Simulation summary

r2SCAN+rVV10 run on WF5 (space group #15) finished: shortest W nearest-neighbour distance = 1.858 Å, longest W–X distance (X = first-shell neighbor) = 1.980 Å